Simulation summary

SiAsN in P213; PET-OMAD-S (machine-learned potential); bulk modulus: 158 GPa